Calculated properties

At the B3LYP level, ordered GaSb₀.₅P₀.₅ (space group Pmc2₁) (remark: doubtful: it includes the strain energy of another functional's geometry) shows a ΔE_mix vs. P63mc GaP and P63mc GaSb of 57.60 meV/atom.
According to GAM, the V-Fe-Sn-Pb compound VFe₂Sn₂Pb (space group Cmmm) (remark: doubtful: it includes the strain energy of another functional's geometry) has a ΔE_mix vs. Cmmm VFe₂Sn₃ and Cmmm VFe₂Pb₃ of -7.549 meV/atom.
According to r²SCAN+D3(BJ), InGa3TeSe3 (space group Cm) has a volume per atom of 27.5 Å3/atom.
According to HSE06, Sc₆Sb₅Se(010) surface (space group C2/m) (12.2 Å film) (remark: doubtful: it includes the strain energy of another functional's geometry) has an E_surf of 1.13 J/m^2.
According to r²SCAN+D3(BJ), a two-dimensional structure of ordered Sn₀.₅Ge₀.₅Se₂ (space group P2/m) (2 layers) has an IP of 6.05 eV.
At the PBEsol level, the (001) surface of Hf6Fe5Co (space group Immm) (13.2 Å film) shows an E_surf of 2.43 J/m^2.
According to BLYP, Si-site Al (site 4 of 7) in ordered Sn₀.₁₂₅Si₀.₈₇₅ (space group Pmm2) (1 in 28) (remark: doubtful: it includes the strain energy of another functional's geometry) has a substitution energy of -0.19 eV.
According to PBEsol, a neutral Lu interstitial in Lu2O2Se (space group P63/mmc) (30-atom cell) (remark: doubtful: the moment doesn't fit the electron count, so bands are partly filled on this k-mesh) has a net magnetic moment of the simulation cell (spin only) of 0.633 μB and a largest on-site spin moment of 0.016 μB.
At the PBEsol level, a neutral At vacancy in Sr2CuO2At (space group R-3m) (42-atom cell, from the pure elements) shows a formation enthalpy of 3.10 eV.
According to r²SCAN, Co₃Se₄O₁₀Cl₂ (space group C2/m) (remark: doubtful) has a theoretical maximum gap around the Fermi energy of 1.592 eV and a theoretical occupied-unoccupied gap of 1.592 eV.
At the PBEsol level, Al₂B₆N₅P₃ (space group P3m1) shows a single-crystal elastic constant C33 of 580.5 GPa, a single-crystal elastic constant C44 of 113.8 GPa and a νH of 0.233.
At the HSE06 level, a film with its surfaces parallel to the (100) planes of Nb-Rh compound NbRh₅ (about 8 Å thick) shows a work function φ of 4.78 eV.